First-principles data

Aurivillius-phase SrBi2Ta2O9 (Cmc21), Ga on Sr's site | DFT (r2SCAN) | Bader charge of the Ga atom (defect charge +1) 1.90 e | Bader charge of the Ga atom (defect charge -1) 0.81 e